DFT results

| crystal | symmetry | functional | result |
|---|---|---|---|
| monoclinic Sn2O3 (ditin trioxide) | P21/c | the study of doping limits (r2SCAN+rVV10, against HSE06's band edges) | p-type dopability limit above the valence band edge 0.05 eV; n-type doping limit below the conduction band minimum -0.20 eV |
| tetragonal TaPt12Al3 | P4/mmm | DFT (r2SCAN) | ρ_calc 18.07 g/cm3; energy relative to competing phases 2 meV atom⁻¹; cohesion energy 6.17 eV/atom; density of states at the Fermi energy 0.45 per eV per atom |
| orthorhombic SrNiIr | Imma | DFT (r2SCAN) | B0 120 GPa |
| tetragonal Ti2WPd | P4/mmm | DFT (r2SCAN) | shear modulus of elasticity 64 GPa; Young's modulus E 171 GPa |